Calculated properties

Formula  Space group  Case  Theory  Remark  Theoretical band gap [eV]  expt.
Sc6TeO12  R-3  -  hybrid DFT (HSE06)  -  5.57  -
BiAlTe3  P21/m, No. 11  -  MVS  -  0.74  -
zinc blende GaSb  -  shear strain of +3.6% between the [001] and [110] directions  hybrid DFT (HSE06)  -  0.66  unstrained GaSb (sphalerite, F-43m): band gap = 0.7 eV
CaB2SiO6  R-3  +2% biaxial strain in the (11-20) plane  mBJ  -  8.00  -
F  Cmce, No. 64  at 3 gigapascals  HSE06+D3  -  6.35  -
HfSnPtSe6  R3, No. 146  at 4.5 gigapascals  DFT (LDA)  doubtful: the gap is so narrow that the bands may be crossed or inverted  0.08  -
Rh3AgGa2  P2/m  -  HISS  -  0.00  -
AlN  P42/mnm  +2% biaxial strain in the (110) plane  GLLB-SC  -  5.81  unstrained AlN (P63mc): band gap = 5.9 eV
ordered Cu2ZnSi0.5Ge0.5S4  Pm, No. 6  using the Cu4Cd2SiGeS8 cell parameters  HISS  -  2.52  -
Rb2InGaH4  Amm2  on the lattice of K2InGaH4  DFT (LDA)  -  1.07  -
MnFePt2  I-4m2, No. 119  -  PBEsol+SOC  -  0.00  -
Ti3Zn2Ge  P4/mmm, No. 123  -  DFT (LDA)  -  0.00  -